Calculated properties

* Y3Ni4Al2 in C2/m: r2SCAN second-order elastic constant C11 129 GPa, second-order elastic constant C12 73.8 GPa, second-order elastic constant C13 75.9 GPa, second-order elastic constant C22 168 GPa, second-order elastic constant C23 83.2 GPa, second-order elastic constant C33 149 GPa
* RbRaNbS4 in P21/m: r2SCAN+rVV10 shifted to the HSE06 gap lowest photon energy with direct absorption coefficient α_dir ≥ 1 μm⁻¹ 3.47 eV, calculated absorption onset relative to the band gap 0.24 eV, lowest photon energy with direct absorption coefficient α_dir ≥ 10 μm⁻¹ 3.61 eV, α_direct at λ = 589 nm 0.00 per μm, limiting efficiency of a 0.5-micrometre-thick solar cell based on the direct absorption spectrum 1.4 %
* Tl2InCrCl6 in R-3: HSE06 calculated min. direct gap 2.37 eV, calculated band gap in the presence of spin-orbit coupling 2.36 eV
* Sr3W2N6 in I4/mmm: r2SCAN Vzz at the W nucleus 47.1 ×10²¹ V/m², EFG asymmetry parameter η at the W site 0.00
* Y7Rh2Se2 in Imm2: r2SCAN Vzz at the Rh nucleus 10.9 ×10²¹ V/m², EFG asymmetry parameter η at the Rh site 0.86
* Hf2MnGa in P4/mmm: r2SCAN net magnetic moment μ 0.00 μB per atom
* Mg30ZnCrO32 in P4/mmm: HSE06 calculated Eg 2.62 eV
* BaLa2Mn3O9 in P-3c1: r2SCAN+U first-neighbor distance r(Mn–O) 1.96 Å, first-neighbor distance r(La–O) 2.51 Å, first-neighbor distance r(Ba–O) 2.68 Å
* Cs2Sc2Sb2O7 in P-3m1: r2SCAN energy above the hull (EAH) 61 meV per atom, cohesive energy per atom 5.07 eV per atom, calculated density 4.00 g/cm³, E_form (SOC) -2.424 eV per atom
* CrRu2Zn in P4/mmm: r2SCAN ratio of absorption cross-section to particle volume for a small sphere suspended in water at wavelengths of 400 to 700 nm 8.3 μm²/μm³, ratio of absorption cross-section to particle volume for a small sphere suspended in water at wavelengths of 700 to 1350 nm 2.9 μm²/μm³
* La6RuAu2 in P2_1/c: r2SCAN first-neighbor distance r(La–Ru) 2.76 Å, first-neighbor distance r(La–Au) 3.08 Å
* FrCu3SeS in P3m1: r2SCAN with spin–orbit coupling magnitude of the valence-band spin splitting 0.00 meV, conduction band spin-splitting energy 0.00 meV, conduction band spin splitting parameter αc 0.12 eV Å
* Sr2Pd3Ga in P63/mmc: r2SCAN Vzz at the Sr nucleus 0.65 ×10²¹ V/m², EFG asymmetry parameter η at the Sr site 0.00, modulus of the strontium nuclear quadrupole coupling e²Qq/h 4.80 MHz, frequency of the uppermost Sr NQR line 0.800 MHz, Vzz at the Pd nucleus -9.89 ×10²¹ V/m², EFG asymmetry parameter η at the Pd site 0.27
* SrLaAgTe3 in C2/m: r2SCAN+rVV10 Vzz at the Ag nucleus 2.80 ×10²¹ V/m², EFG asymmetry parameter η at the Ag site 0.64, Vzz at the Sr nucleus -3.26 ×10²¹ V/m², EFG asymmetry parameter η at the Sr site 0.16, modulus of the strontium nuclear quadrupole coupling e²Qq/h 24.1 MHz, frequency of the uppermost Sr NQR line 4.00 MHz
* V2MnFe in P4/mmm: r2SCAN with spin–orbit coupling MAE per unit volume 0.043 MJ/m³, magnetocrystalline anisotropy energy 0.0036 meV per magnetic atom, anisotropy field Ba 0.47 T, κ (magnetic hardness) 1.02, upper limit of the energy product 10 kJ/m³, magnetization due to electron spin 0.23 T
* SrMn2Pt3 in P6/mmm: r2SCAN modulus of the Mn atomic spin moment with SO coupling 3.97 Bohr magnetons
* YCuGeSe3 in Cmcm: r2SCAN average Y Bader charge 1.91 e, average Cu Bader charge 0.26 e, average Ge Bader charge 0.73 e, average Se Bader charge -0.97 e
* Gd5V2O12 in C2: r2SCAN+U Pugh's ductility index (B/G) 2.18, longitudinal acoustic velocity 5.91 km s⁻¹, speed of sound (transverse waves) 3.15 km s⁻¹, mean sound velocity vm 3.52 km s⁻¹, characteristic Debye temperature Θ 443 K, glass limit of κ_lat 1.2 W/(m K)
* C7H9N3S in P2_1/c: r2SCAN+rVV10 shifted to the HSE06 gap index of refraction at 589 nm along a principal axis tilted 33° from a 1.69, index of refraction along b at a wavelength of 589 nm 1.88, principal refractive index at 589 nm (axis inclined 32° to c) 2.00
* SrRh6SiP3 in P-6m2: r2SCAN reflectivity (450 nm) 54 %, reflectivity (550 nm) 50 %, reflectivity (633 nm) 53 %, reflectivity (650 nm) 53 %
* Ca4YAu5 in P4/mmm: r2SCAN E_f -0.84 eV per atom
* Cu2PtO5 in C2/c: r2SCAN N(EF) with SOC 0.23 per eV per atom, cohesive energy with SOC 3.96 eV per atom
* ScMgAgIn in F-43m: r2SCAN plasma frequency 5.09 eV, root-mean-square Fermi velocity 7.71 ×10⁵ m/s, bulk resistivity × electron mean free path 14.7 ×10⁻¹⁶ Ω m²
* double perovskite Sr2CoTeO6: r2SCAN+U separation of the two highest valence bands in the VBM spin channel 0.04 eV